| Compound | Space group | Case | Theory | Result |
|---|---|---|---|---|
| MgPbSeTe | R3m | - | DFT-LDA | elastic constant C13 41.92 GPa; elastic constant C33 85.21 GPa; elastic constant C44 38.52 GPa; Poisson's ratio (Hill average) 0.278; longitudinal speed of sound in a polycrystal 3.731 km/s; transverse speed of sound in a polycrystal 2.069 km/s |
| AlInPAs | Cc | neutral arsenic antisite on the phosphorus site (AsP), supercell of 32 atoms | AM05 | calculated widest gap near the Fermi level 1.267 eV; calculated gap between filled and empty levels 1.267 eV |